First-principles data

With DFT (r2SCAN), we obtain for PtF4 (space group Fdd2) (at 600 K) a size of cubic forces relative to harmonic forces in per cent for classical thermal motion of 24, a Γ_4ph as a percentage of Γ_total for heat-carrying phonons of 23 and a percentage contribution of tunneling to thermal conductivity of 16. With DFT (r2SCAN), we obtain for cubic Gd2O4Sr (space group Fd-3m) (T/K = 300) a size of cubic forces relative to harmonic forces in per cent for classical thermal motion of 16, a Γ_4ph as a percentage of Γ_total for heat-carrying phonons of 4 and a percentage contribution of tunneling to thermal conductivity of 4. Calculations on Cu3PS4 (space group I-42m) (at 300 K) with DFT (r2SCAN) yield a size of cubic forces relative to harmonic forces in per cent for classical thermal motion of 22, a Γ_4ph as a percentage of Γ_total for heat-carrying phonons of 16 and a percentage contribution of tunneling to thermal conductivity of 4. Calculations on Ca3ZnMnO6 (space group R-3c) (at 300 K) with r2SCAN+U yield a size of cubic forces relative to harmonic forces in per cent for classical thermal motion of 14, a Γ_4ph as a percentage of Γ_total for heat-carrying phonons of 9 and a percentage contribution of tunneling to thermal conductivity of 20. Calculations on tetragonal Bi2BrO4Y (space group P4/mmm) (T/K = 300) with DFT (r2SCAN) yield a size of cubic forces relative to harmonic forces in per cent for classical thermal motion of 15, a Γ_4ph as a percentage of Γ_total for heat-carrying phonons of 13 and a percentage contribution of tunneling to thermal conductivity of 3. Calculations on cubic Zn2TiO4 (zinc orthotitanate) (space group Fd-3m) (T/K = 600) with DFT (r2SCAN) yield a size of cubic forces relative to harmonic forces in per cent for classical thermal motion of 24, a Γ_4ph as a percentage of Γ_total for heat-carrying phonons of 18 and a percentage contribution of tunneling to thermal conductivity of 19. With DFT (r2SCAN), we obtain for tetragonal GeHf2 (space group I4/mcm) (T/K = 600) a size of cubic forces relative to harmonic forces in per cent for classical thermal motion of 16, a Γ_4ph as a percentage of Γ_total for heat-carrying phonons of 10 and a percentage contribution of tunneling to thermal conductivity of 1. With DFT (r2SCAN), we obtain for rhombohedral CN2OSr2 (space group R-3m) (T/K = 300) a size of cubic forces relative to harmonic forces in per cent for classical thermal motion of 17, a Γ_4ph as a percentage of Γ_total for heat-carrying phonons of 22 and a percentage contribution of tunneling to thermal conductivity of 9.